Computed values

[PBEsol] L12 PdAu3: energy of mixing from Au and Pd in the Fm-3m structure = -50.74 meV/atom